| crystal | space group | system | method | remark | result |
|---|---|---|---|---|---|
| the aqueous cleavage of the In-N bond of In(OH)F(H2O)-NHIn(OH)2(H2O) (a cluster model of InN) by OH⁻ | - | 3 further explicit waters, etchant at 1 mol/L, hydrolysis | LC-ωPBE-D3(BJ)/SMD//B3LYP-D4 | this method missed its lab check; the metal has fewer neighbors than in many solids, so may react far more easily than its film; the metal may hold too few waters; ωB97M-V's barriers on metals are below measured ones; forms with a further bridge, which can be much lower, were left out | Gibbs free energy of activation ΔG‡ at 25 °C for the greatest climb from the reactants or any previously reached minimum 64.4 kJ/mol; decadic logarithm of the Eyring–Polanyi rate per bond in s⁻¹ at 25 °C with etchant at 1 mol dm⁻³ 1.5 |
| pre-reaction complex of the gas-phase protolysis Pt(NH2)F5 + NH3 → Pt(NH2)2F4 + HF | - | S = 1 | ωB97X-D3(BJ) | - | distance between the Pt and F atoms whose bond is broken in the reaction 1.96 angstrom; Mayer bond order of the reaction's scissile Pt–F bond 0.59; distance between the H and N atoms whose bond is broken in the reaction 1.03 angstrom; Mayer bond order of the reaction's scissile H–N bond 0.92; d(Pt–N) for the bond formed by the reaction 3.09 angstrom; Pt-N MBO (bond formed on reaction) 0.03 |
| gas-phase formation of W(CH3)5Br and CH4 from W(CH3)6 and HBr by protonolysis | - | - | transition-state theory with Eckart tunneling on PW6B95-D3(BJ)//ωB97X-D3(BJ) | the same calculation in ωB97M-V missed its lab check on rates | log10 rate constant (cm3 molecule-1 s-1, 100 °C, high-P limit) -18.6; log10 rate constant (cm3 molecule-1 s-1, 200 °C, high-P limit) -17.7; log10 rate constant (cm3 molecule-1 s-1, 300 °C, high-P limit) -17.0; log10 rate constant (cm3 molecule-1 s-1, 400 °C, high-P limit) -16.6 |
| cleavage of the Ti–O bond by H3PO4 in water for the Ti(OH)2F-OTi(OH)3 cluster model of TiO2 | - | microsolvated by 3 extra waters, 1 mol/L etchant, metal binds the entering ligand first | ωB97M-V/C-PCM//B3LYP-D4 | this method missed its lab check; the vibrations don't confirm a saddle; includes the metal's uptake of water; the metal may hold too few waters; forms with a further bridge, which can be much lower, were left out | Gibbs free energy of TS3 (Ti-O bond cleavage) relative to the separated reactants at 25 °C -10.4 kJ/mol |
| amorphous In-Ga-Zn oxide (In:Ga:Zn = 2:3:1) | - | Zn atom (bonded to 5 O at 1.92 to 2.23 Å), defect-free, quenched sample 5 | r2SCAN with semicore states | such values missed their lab check; a learned potential made the glass | C_Q(⁶⁷Zn) 23.7 MHz |
| SiCl2* → SiCl* + Cl* on O-precovered Co/Si-terminated CoSi(100) (10.2 O/nm²) | - | surface cell area 1.17 nm² | harmonic transition-state theory on RPBE//rev-vdW-DF2 | the surface itself rearranges; the layer rearranges into a lower form than its reference; an adsorbed state may be short-lived; the saddle has no imaginary mode on a rigid slab; counts from the reactant's rearranged layer; may include a further rebuilding of the surface | log10 of the reverse rate constant in s⁻¹ at 300 °C, per site at unit coverages 10.0 |
| gaseous As(NH2)2 | - | name: diamidoarsenic | G0W0@ωB97X-D3(BJ)//ωB97X-D3(BJ) | not checked against measurements | binding energy of occupied level 7, counted from the highest, with levels of like energy grouped 13.7 eV; binding energy of occupied level 8, counted from the highest, with levels of like energy grouped 16.5 eV; binding energy of occupied level 9, counted from the highest, with levels of like energy grouped 16.9 eV; binding energy of occupied level 10, counted from the highest, with levels of like energy grouped 18.6 eV; binding energy of occupied level 11, counted from the highest, with levels of like energy grouped 19.2 eV; binding energy of occupied level 12, counted from the highest, with levels of like energy grouped 26.4 eV |
| ZnSe (F-43m) with As on 6.25% of the Se sites (1.4×10²¹ cm⁻³) | - | periodic array of neutral dopants, at the undoped r2SCAN lattice, no spin-orbit coupling | HSE06 on r2SCAN geometries | not checked against measurements | Fermi level penetration into the valence band (rigid bands of the pure host, same hole density) 0.231 eV; DOS(E_F) of the pristine host under equivalent rigid-band hole doping 9.2e+21 per eV per cm³ |
| AlClF2(a) → AlF2(a) + Cl(a) on the Al-terminated (10-11) face of Ni2Al3 | - | - | optB88-vdW//rev-vdW-DF2 | this method puts whole depositions too far uphill | reaction energy relative to isolated adsorbed species, without coadsorbate interactions 0.22 eV |
| monoclinic zirconia | P21/c | Sr–vacancy complex (Sr_{Zr}–V_{O}), charge -2, on the O site with 3 Zr at 2.05 to 2.16 Å, atom: Zr with 6 O at 2.09 to 2.38 Å, 2.0 Å from the defect | r2SCAN ΔSCF | such values missed their lab check, which had only other elements | E_B(Zr 3d) − E_B(Zr 3d, perfect crystal) -1.44 eV; initial-state Zr 3d binding-energy shift with respect to the pristine crystal -0.76 eV; screening contribution to the Zr 3d binding-energy shift with respect to the pristine crystal -0.68 eV |
| m-ZrO2 (001) slab in vacuum (P21/c, 6 cation layers) | - | 2×1, no adsorbates, 1 Mg_Zr + 1 V_O / 54 Å², dopants mid-film | one-shot HSE06 on r2SCAN+rVV10 orbitals and geometries | not checked against measurements; the doped film is only metastable; the k-mesh can miss a band edge | IE (higher-E_vac face) 8.87 eV; ionization potential (IP) at the face with the lower vacuum level 8.62 eV; electron affinity E_ea of the termination with the higher vacuum energy 3.70 eV; lower-vacuum-level-side electron affinity 3.45 eV; theoretical VBM–CBM gap (counting any surface states) 5.2 eV |
| gas-phase formation of GaH2F and HF from GaHF2 and H2 by protonolysis | - | - | ωB97M-V//ωB97X-D3(BJ) | this method missed its lab check on activation energies | activation enthalpy at 298 K relative to the separated reactants on the singlet surface 102.2 kJ/mol |
| the reaction CH3OH* → CH2OH* + H* on Ru(0001) precovered with 1.3 hfac per nm² | - | 1.59 nm² cell, hfac: hexafluoroacetylacetonate | optB88-vdW//rev-vdW-DF2 | the same calculation in rev-vdW-DF2 missed its lab check on clean surfaces' barriers; the clean surface's cell may differ in width | TS energy shift, covered minus clean surface, gas-referenced -0.35 eV |
| Mo(110) with no preadsorbed species | - | band of the in-plane vibration of H bonded to three Mo (the lower in wavenumber of 2 such; one mode per cell) at the reacting site after the step C5H5* → C5H4* + H* (earlier: Cp is adsorbed alone), cell area 1.1 nm² | rev-vdW-DF2 | such values missed their lab check in r2SCAN+rVV10; the product may have lower forms | wave number (harmonic) 768 1/cm |
| indium phosphide | F-43m | primary knock-on phosphorus atom, PKA bonded to 4 In, 144-atom supercell, T = 0 K, recoil about 3° off [100] and 52° from the direction to a bonded neighbor, impact parameter 1.9 Å with the In atom 4.5 Å ahead | r2SCAN molecular dynamics | not checked against measurements; from the kinematics of one head-on collision with a free atom | kinematic threshold energy E_th of incident H ions for any lasting lattice damage 85.2 eV; kinematic threshold energy E_th of incident He ions for any lasting lattice damage 25.7 eV; kinematic threshold energy E_th of incident B ions for any lasting lattice damage 13.6 eV; kinematic threshold energy E_th of incident F ions for any lasting lattice damage 11.0 eV; kinematic threshold energy E_th of incident Ar ions for any lasting lattice damage 10.6 eV; kinematic threshold energy E_th of incident As ions for any lasting lattice damage 12.6 eV |
| germanium (110) surface, fully hydrogen-terminated with one H per top Ge atom, after adsorbing 1.5 H per nm² | - | 1.36 nm² surface cell | r2SCAN+rVV10 | a rebuilt layer, which a real surface needn't reach; from a provisional projection | ⟨ICOHP⟩ of intact Ge–Ge back bonds, before modification, surface Ge sites taking up 1 added H -5.29 eV; mean ICOHP of the intact Ge–Ge back bonds after modification, for surface Ge bonded to 1 added H -5.32 eV |
| fluorinated monoclinic ZrO2(-111), with 18.0 F per nm² | - | reaction Zr* + F* + HI(g) → ZrI* + HF(g) at a top Zr atom (originally bonded to 6 F; already out on the surface, 6.4 Å from its lattice site), in a rebuilt form of the surface, 1.33 nm² cell | HSE06-D3(BJ)//r2SCAN+rVV10 | not checked against measurements; the surface has many rebuilt forms, and lower ones may exist; the surface is metastable, as it has a lower form | energy of reaction for ligand uptake 0.17 eV |
| SnF4(001) | - | ligand transfer F* + AlCl2(CH3) → Cl* + AlFCl(CH3), which hands Cl to a top Sn atom (originally bonded to 6 F), 1.65 nm² cell | rev-vdW-DF2//r2SCAN+rVV10 | r2SCAN+rVV10 missed its lab check on barriers; a higher saddle may lie on the way | reaction barrier with respect to the adsorbed reactant 0.37 eV; transition-state energy relative to the separated reactants -1.04 eV; E_a,rev (from the adsorbed products) 0.44 eV; overall activation barrier including product desorption (maximum energy increase from any state to a subsequent one) 0.89 eV |
| tetragonal germanium dioxide | - | N–N complex (N_{O}–N_{O}), minimum-energy configuration at every charge state | r2SCAN | the supercell may bias an open shell's anisotropy; not checked against measurements | formation energy sensitivity to equibiaxial tensile strain in the (001) plane for the defect with charge 0, ∂E_form/∂ε -68 meV/%; strain derivative of the defect formation energy for uniaxial stress along [100] (tensile strain positive), charge state 0, minimum over defect orientations -21 meV/%; highest slope of formation energy vs. tensile strain among defect orientations, uniaxial stress along [100], charge 0 -15 meV/% |
| amorphous In-Zn oxide (In:Zn = 5:1) | - | defect-free | r2SCAN ΔSCF | such values missed their lab check; a learned potential made the glass | sample-minus-crystalline ZnO shift in the mean O 1s − Zn 2p binding-energy difference, max over 7 quenched samples -0.41 eV; run-to-run scatter (1σ, 7 melt-quench runs) of the change in average ΔE_B(O 1s − Zn 2p) 0.07 eV |
| ZrO2 (monoclinic, P21/c) with anion-site fractions of 1.56% N and 1.56% F | - | fully relaxed Zr32O62NF supercell | HSE06 on r2SCAN+rVV10 geometries | not checked against measurements | theoretical VBM–CBM gap (counting any defect levels) 4.9 eV |
| SiO2(101) (α-cristobalite, 4.9 single silanols/nm²) | - | reaction Mg-O-H* + Zr(NMe2)4 → Mg-O-Zr(NMe2)3* + HNMe2 (next cycle's ligand exchange; following O-H* + MgCp2 → O-Mg(C5H5)* + CpH and then O-Mg(C5H5)* + H2O → O-Mg(OH)* + CpH; the grafted Mg is bonded to two O and one OH of the surface), 1.63 nm² supercell | rev-vdW-DF2//r2SCAN+rVV10 | not checked against measurements; the starting surface has a lower form | net energy change from isolated reactants to isolated products -1.41 eV; energy of the adsorbed products relative to the separated reactants, prior to desorption -2.59 eV; energy of desorption of the volatile reaction product 1.18 eV |
| α-alumina | - | substitutional Ta impurity at the Al site (Ta_{Al}), total spin moment of 1 μB in the +1 charge state and 2 μB in the 0 charge state | r2SCAN | from an extrapolated curve; such barriers missed their lab check, and real ones can be far lower | classical electron capture barrier at charge +1 from the configuration coordinate diagram 0.34 eV |
| adsorbed CHCC on Hf/N-terminated HfN(100) | - | - | RPBE//rev-vdW-DF2 | the same calculation in rev-vdW-DF2 missed its lab check | ΔE_f [CH4(g)/H2(g) reference] 5.31 eV |